crystal  symmetry  system  theory  remark  result
SnSiGe2O8  P-1  -  PBEsol  -  bulk modulus B0 233 GPa
Ta2NbVO10  Pm  -  r²SCAN  -  calculated bandgap energy 1.80 eV
VAl3O6  R3  -  revTPSS  -  highest spin magnetic moment among all atomic sites 1.838 Bohr magnetons
GeSb2Se2Te2  R3m  neutral Ge-on-Sb antisite (next to 3 Sb and 3 Te), 28-atom cell, from the pure elements  rev-vdW-DF2  -  energy of formation 0.12 eV
TaNbO5  Amm2  -  LDA  -  formation enthalpy -3.11 eV atom⁻¹
LiAgIn2Te4  I-4  Na replacing Li, site fraction 1/4  PBEsol+D3(BJ)  doubtful: it includes the strain energy of another functional's geometry  substitution energy E_sub 0.53 eV
chalcopyrite MgSiP2  -  -  PET-OMat-S (machine-learned potential)  -  isotropic shear modulus μ (Hill approximation) 33.20 GPa; E_VRH 85.95 GPa; elastic tensor component C11 116.4 GPa; elastic tensor component C12 49.46 GPa; elastic tensor component C13 58.42 GPa; elastic tensor component C33 74.64 GPa
Fe2PCl  P4mm  sheet, 2 layers  rev-vdW-DF2  -  magnetization M 1.07 Bohr magnetons per atom
SrSi2  P-3m1  (11-20) surface, 5.9 Å film  PBEsol  doubtful  DOS near EF (about ±0.2 eV) 0.527 states/eV per atom
(11-20) InAl2As3 surface  P3m1  thickness t = 8.2 Å  GLLB-SC  -  calculated bandgap energy 2.33 eV
PdAsSe  -  (110) film, approximately 9 Å thick, with Te on the outermost Se sites  PBEsol  -  mean nearest-neighbor separation 2.466 Å; vertical height h between the lowest and highest atoms 8.797 Å; shortest interatomic distance between a substituted site and the remainder of the film 2.645 Å
InGa2AlAs2N2  Cm  -  r²SCAN  -  density 5.460 g cm⁻³; mean nearest-neighbor separation 2.110 Å; unit cell dimension a 13.43 Å; unit-cell parameter b 3.692 Å; cell length c 6.334 Å; lattice parameter β (conventional cell) 117.2 degrees